Calculated properties

| Compound | Symmetry | Theory | Result |
|---|---|---|---|
| Ni2WO6 | Pbcn | r2SCAN+U | energy of formation -1.44 eV/atom |
| AlNb3O6 | P-62m | DFT (r2SCAN) | volume 11.3 Å³/atom |